Computed values

HSE06 on r²SCAN geometries predicts that a Zn atom (bonded to 3 O; to 4 O without the defect; 2.11 Å from the defect) at an O vacancy (charge 0; the missing O was bonded to 2 Ga and 1 Zn; nearest metals Ga at 1.1 Å, Zn at 2.1 Å, Ga at 2.8 Å, Ga at 3.0 Å and Ga at 3.2 Å) in amorphous form of InGaZnO4 (remark: such values missed their lab check; a learned potential made the glass) has a quadrupole coupling C_Q of ⁶⁷Zn of 55.0 MHz.